At the a test of r2SCAN+U's magnetic order (no splitting calculated) level, Mg3FeO4 (space group #12) shows a HSE06 mean altermagnetic band splitting of 0.000 eV.
According to a study of an altermagnet's splitting in HSE06 (with r2SCAN's k-mesh correction), CoFeVO5 (space group C2/c) (remark: from a coarse k-mesh) has a HSE06 mean altermagnetic band splitting of 0.097 eV.
At the a test of r2SCAN+rVV10's magnetic order (no splitting calculated) level, MnThTe3 (space group Cmcm) shows a HSE06 mean altermagnetic band splitting of 0.000 eV.
At the a test of r2SCAN+U's magnetic order (no splitting calculated) level, MnCrCl4 (space group #18) shows a HSE06 mean altermagnetic band splitting of 0.000 eV.
At the a study of an altermagnet's splitting in HSE06 (with r2SCAN+U's k-mesh correction) level, ZnFe3O2(PO4)2 (space group #5) (remark: from a coarse k-mesh) shows a HSE06 mean altermagnetic band splitting of 0.296 eV.
According to a test of r2SCAN's magnetic order (no splitting calculated), nickel oxide hydroxide (space group #31) has a HSE06 mean altermagnetic band splitting of 0.000 eV.
At the a study of an altermagnet's splitting in HSE06 (with r2SCAN's k-mesh correction) level, Ag2Co2SnSe5 (space group C2) shows a HSE06 mean altermagnetic band splitting of 0.069 eV.
At the a test of r2SCAN's magnetic order (no splitting calculated) level, Cu3MnSe2S2 (space group #35) shows a HSE06 mean altermagnetic band splitting of 0.000 eV.
At the a study of an altermagnet's splitting in HSE06 (with r2SCAN+rVV10's k-mesh correction) level, Mn4CBr4 (space group I-4) (remark: from a coarse k-mesh) shows a HSE06 mean altermagnetic band splitting of 0.049 eV.
At the a test of r2SCAN+U's magnetic order (no splitting calculated) level, MnFeO(PO4) (space group #15) shows a HSE06 mean altermagnetic band splitting of 0.000 eV.
According to a test of r2SCAN's magnetic order (no splitting calculated), TlBa2PrCu2O7 (space group #123) has a HSE06 mean altermagnetic band splitting of 0.000 eV.
At the a test of r2SCAN+U's magnetic order (no splitting calculated) level, NiMnO(AsO4) (space group C2/c) shows a HSE06 mean altermagnetic band splitting of 0.000 eV.